compound  space group  case  method  calculated band gap [eV]
rhombohedral Ba3Sc4O9  R3  on the lattice of Sr3Sc4O9  hybrid DFT (HSE06)  5.12